Calculated properties

With r2SCAN+rVV10, we obtain for a 2-atom Ru cluster on bare TiN(111), ending in Ti (lowest form found, unreacted with the surface) (remark: this method missed its lab check; the slab's magnetism may be an artefact) an energy per atom relative to the bulk metal of 0.33 eV and an average energy per atom needed to remove all atoms of the cluster from the surface to vacuum as free atoms of 6.34 eV.

With rev-vdW-DF2, we obtain for W6 cluster adsorbed on monolayer MoTe2 (lowest form found, unreacted with the surface) (remark: the same calculation in r2SCAN+rVV10 missed its lab check; rests on an intact structure that is metastable against reacting with the surface) an energy per atom relative to the bulk metal of 3.16 eV, an average energy per atom needed to remove all atoms of the cluster from the surface to vacuum as free atoms of 5.57 eV, a binding energy relative to separate adsorbed clusters of 4 and 2 atoms (positive if bound) of 6.08 eV and a binding energy relative to separate adsorbed clusters of 3 and 3 atoms (positive if bound) of 6.71 eV.

With rev-vdW-DF2, we obtain for 4-atom Cu cluster on the clean buckled-dimer Ge(100)-p(2×2) surface (lowest form found, unreacted with the surface) (remark: the same calculation in r2SCAN+rVV10 missed its lab check; may include a change of the surface itself; an atom lies within the surface; a cluster reacted with the surface in this method) an energy per atom relative to the bulk metal of 0.66 eV, an average energy per atom needed to remove all atoms of the cluster from the surface to vacuum as free atoms of 2.94 eV and a binding energy relative to separate adsorbed clusters of 2 and 2 atoms (positive if bound) of -0.17 eV.

Calculations on a 5-atom Ru cluster on Si(111), with one CH3 on each top Si atom (lowest form found, unreacted with the surface) with r2SCAN+rVV10 (remark: this method missed its lab check) yield an energy per atom relative to the bulk metal of 3.48 eV and an average energy per atom needed to remove all atoms of the cluster from the surface to vacuum as free atoms of 3.19 eV.

Calculations on Pd_6 on tetragonal W2N (β-Mo2N type), clean (001) surface (lowest form found, unreacted with the surface) with RPBE (remark: the same calculation in r2SCAN+rVV10 missed its lab check; this method wrongly makes the bulk metal magnetic; the surface is metastable, as it has a lower form; the flat form isn't level) yield an energy per atom relative to the bulk metal of -0.36 eV.

Calculations on Pd4 cluster adsorbed on clean AlN(10-10) (lowest form found, unreacted with the surface) with r2SCAN+rVV10 (remark: this method missed its lab check; this method wrongly makes the bulk metal magnetic) yield an energy per atom relative to the bulk metal of 0.98 eV.

With r2SCAN+rVV10, we obtain for a 2-atom Co cluster on bare cubic TaN(100), distorted (lowest form found, unreacted with the surface) (remark: this method missed its lab check; the slab's magnetism may be an artefact; a soft, vacancy-free slab, unlike the real crystal; the reference is hcp Co, though this method puts fcc lower) an energy per atom relative to the bulk metal of 1.54 eV.

Calculations on a cluster of 3 Co atoms on the bare monoclinic HfO2(-111) surface (lowest form found, unreacted with the surface) with PBEsol (remark: the same calculation in r2SCAN+rVV10 missed its lab check) yield an energy per atom relative to the bulk metal of 2.28 eV and an average energy per atom needed to remove all atoms of the cluster from the surface to vacuum as free atoms of 3.54 eV.

Calculations on Pd_5 on clean β-Mo2N(001) (lowest form found, unreacted with the surface) with r2SCAN+rVV10 (remark: this method missed its lab check; the slab's magnetism may be an artefact; this method wrongly makes the bulk metal magnetic) yield an energy per atom relative to the bulk metal of -0.03 eV.

Calculations on Ru3 supported on (2×1)-reconstructed Si0.5Ge0.5(100) with a single H bonded to each atom of every surface dimer (lowest form found, including any reaction with the surface) with r2SCAN+rVV10 (remark: this method missed its lab check; may include a change of the surface itself; an atom lies within the surface; it reacts with the surface, and a lower structure may well be missing) yield an energy per atom relative to the bulk metal of 1.57 eV and an average energy per atom needed to remove all atoms of the cluster from the surface to vacuum as free atoms of 5.10 eV.

Calculations on a 4-atom Ta cluster on α-cristobalite SiO2(101) with 4.9 single silanols per nm² (lowest form found, unreacted with the surface) with PBEsol (remark: the same calculation in r2SCAN+rVV10 missed its lab check; rests on an intact structure that is metastable against reacting with the surface) yield an energy per atom relative to the bulk metal of 3.50 eV, an average energy per atom needed to remove all atoms of the cluster from the surface to vacuum as free atoms of 5.44 eV and a binding energy relative to separate adsorbed clusters of 2 and 2 atoms (positive if bound) of 6.30 eV.

With r2SCAN+rVV10, we obtain for a 5-atom Ir cluster on bare IrO2(110) (lowest form found, unreacted with the surface) (remark: this method missed its lab check; the thin slab distorts) an energy per atom relative to the bulk metal of 1.46 eV, an average energy per atom needed to remove all atoms of the cluster from the surface to vacuum as free atoms of 6.12 eV and a binding energy relative to separate adsorbed clusters of 3 and 2 atoms (positive if bound) of 3.09 eV.

With RPBE, we obtain for cluster of 3 Pd atoms on Mo(110) (lowest form found, unreacted with the surface) (remark: the same calculation in r2SCAN+rVV10 missed its lab check; this method wrongly makes the bulk metal magnetic) an energy per atom relative to the bulk metal of -0.71 eV.

Calculations on a 3-atom Cu cluster on bare InP(110) (lowest form found, unreacted with the surface) with PBEsol (remark: the same calculation in r2SCAN+rVV10 missed its lab check; may include a change of the surface itself; an atom lies within the surface; rests on an intact structure that is metastable against reacting with the surface; the flat form isn't level) yield an energy per atom relative to the bulk metal of 0.90 eV and an average energy per atom needed to remove all atoms of the cluster from the surface to vacuum as free atoms of 3.17 eV.

With r2SCAN+rVV10, we obtain for Co3 cluster adsorbed on clean NiAl(110) (lowest form found, unreacted with the surface) (remark: this method missed its lab check; the reference is hcp Co, though this method puts fcc lower) an energy per atom relative to the bulk metal of 1.14 eV.

Calculations on Cu6 on S-deficient monolayer MoS2 (freestanding, one S vacancy per 16 top S sites) (lowest form found, unreacted with the surface) with r2SCAN+rVV10 (remark: this method missed its lab check) yield an energy per atom relative to the bulk metal of 1.11 eV and an average energy per atom needed to remove all atoms of the cluster from the surface to vacuum as free atoms of 3.03 eV.

Calculations on Pd_6 cluster on graphene (lowest form found, unreacted with the surface) with r2SCAN+rVV10 (remark: this method missed its lab check; this method wrongly makes the bulk metal magnetic) yield an energy per atom relative to the bulk metal of 1.88 eV.

With r2SCAN+rVV10, we obtain for a 4-atom Ir cluster on bare RuO2(110) (lowest form found, unreacted with the surface) (remark: this method missed its lab check; the slab's magnetism may be an artefact) an energy per atom relative to the bulk metal of 1.96 eV and an average energy per atom needed to remove all atoms of the cluster from the surface to vacuum as free atoms of 5.62 eV.

With r2SCAN+rVV10, we obtain for a 5-atom Pd cluster on Cu(111) (lowest form found, unreacted with the surface) (remark: this method missed its lab check; this method wrongly makes the bulk metal magnetic) an energy per atom relative to the bulk metal of 0.45 eV.

With r2SCAN+rVV10, we obtain for a 3-atom Co cluster on Ti(0001) (lowest form found, unreacted with the surface) (remark: this method missed its lab check; the slab's magnetism may be an artefact; its magnetic state differs between methods; the reference is hcp Co, though this method puts fcc lower) an energy per atom relative to the bulk metal of 0.46 eV.

With PBEsol, we obtain for Ru_2 supported on β-Si3N4 (10-10) with 4.5 NH2 per nm² and 4.5 NH per nm² (lowest form found, unreacted with the surface) (remark: the same calculation in r2SCAN+rVV10 missed its lab check; a lower flat form between the capping groups may have been missed) an energy per atom relative to the bulk metal of 4.46 eV and an average energy per atom needed to remove all atoms of the cluster from the surface to vacuum as free atoms of 3.31 eV.

With rev-vdW-DF2, we obtain for a 6-atom Ru cluster on hydroxylated α-Al2O3(0001), with 15.3 bridging OH per nm² (lowest form found, unreacted with the surface) (remark: the same calculation in r2SCAN+rVV10 missed its lab check) an energy per atom relative to the bulk metal of 2.86 eV, an average energy per atom needed to remove all atoms of the cluster from the surface to vacuum as free atoms of 4.30 eV, a binding energy relative to separate adsorbed clusters of 4 and 2 atoms (positive if bound) of 5.48 eV and a binding energy relative to separate adsorbed clusters of 3 and 3 atoms (positive if bound) of 6.95 eV.

With PBEsol, we obtain for a 5-atom Au cluster on monolayer 1T-HfS2 (lowest form found, unreacted with the surface) (remark: the same calculation in r2SCAN+rVV10 missed its lab check) an energy per atom relative to the bulk metal of 1.21 eV, an average energy per atom needed to remove all atoms of the cluster from the surface to vacuum as free atoms of 2.52 eV and a binding energy relative to separate adsorbed clusters of 3 and 2 atoms (positive if bound) of 1.55 eV.

With r2SCAN+rVV10, we obtain for Pd6 cluster adsorbed on monolayer WSe2 (lowest form found, unreacted with the surface) (remark: this method missed its lab check; this method wrongly makes the bulk metal magnetic) an energy per atom relative to the bulk metal of 1.70 eV.